DFT results

DFT-HSE06 predicts that a (11-20) slab of Ca2LuSbO6 (R-3, no. 148) (5.7 Å film) has a conduction band minimum below the vacuum level of 2.54 eV.
DFT-r2SCAN gives PtTe2 (Pa-3, no. 205) a lattice constant a of 6.652 Å.
DFT-PBEsol predicts that a (11-20) slab of ZnMoN2 (P6_3/mmc, no. 194) (4.3 Å film) has a specific surface energy of 2.67 J m-2.
DFT (LDA) gives Ti3Br5Cl (Cm, no. 8) (remark: doubtful: it includes the strain energy of another functional's geometry) an excess enthalpy over a mechanical mixture of R3m TiCl2 and R3m TiBr2 of 3.554 meV per atom.
r²SCAN+rVV10 gives the (10-11) surface of Ca4Au2Ge (R-3m) (12.9 Å film) (remark: doubtful: it includes the strain energy of another functional's geometry) a specific surface energy of 0.85 J m-2.
DFT-r2SCAN predicts that a neutral copper interstitial in CaAgF3 (R3c, no. 161) (30-atom cell) has a max. displacement of host atoms of 0.879 Å.
DFT-PBEsol gives a manganese atom occupying a vanadium lattice site in YV4Fe8 (I4/mmm, no. 139) (1 in 8) (remark: doubtful) a lattice constant a of 8.254 Å, a cell parameter along the c axis of 4.654 Å, a mean distance between the dopant and its 14 nearest neighbours of 2.636 Å and a relative variation of the volume per atom of -0.833 %.
BEEF-vdW gives Sr2Ag5Ga3 (P-4m2, no. 115) a N(E) within ~0.4 eV of EF of 0.347 states/eV per atom.
r²SCAN+rVV10 predicts that the neutral phosphorus self-interstitial in InGa4P3As2 (I-4m2, no. 119) (30-atom cell, from the pure elements) has an E_f of 3.39 eV.
DFT-r2SCAN predicts that BaMnN3 (Cmcm) has a N(E) within ~0.2 eV of EF of 0.431 states/eV per atom.
DFT (LDA) gives a (11-20) slab of KBiSSe (R3m, no. 160) (4.2 Å film) a conduction band minimum below the vacuum level of 2.58 eV.
M06-SX gives rock-salt TiN (Fm-3m) a N(E) within ~0.4 eV of EF of 0.275 states/eV per atom.
PET-OMat-S (machine-learned potential) gives Ag6ZnSn2 (Immm) a frequency of the lowest Γ-point optical mode (negative values denote imaginary frequencies) of 28.90 cm⁻¹.
HSE03 gives Al4Co4Ni4CuAg3 (Immm, no. 71) (remark: doubtful: it relaxed to a cell whose proportions differ from the given one's by over 8%) a N(E) within ~0.4 eV of EF of 0.345 states/eV per atom, a spin polarisation of the electronic states near the Fermi level of -6.66 %, a largest atomic spin magnetic moment of 1.941 Bohr magnetons and an excess enthalpy over a mechanical mixture of Pmmm AlCoNiCu and Pmmm AlCoNiAg of 4.287 meV per atom.
DFT (LDA) predicts that a (010) slab of WPt2 (Immm, no. 71) (9.9 Å film) has a calculated bandgap energy of 0.00 eV.
DFT-r2SCAN predicts that a (010) slab of Ca3Mg2In3 (Immm, no. 71) (9.8 Å film) has a specific surface energy of 0.62 J m-2.